Computed values

bixbyite dysprosium oxide, interstitial tantalum atom (Ta_i)
functional: r²SCAN
Q_Bader(Ta), q = -1: 0.58 e